Computed values

1. Ba2Zn4BiP3 [C222]: HSEsol (remark: doubtful) E_mix (ref. BaZn2Bi2 and BaZn2P2, both I4/mmm) 30.16 meV atom⁻¹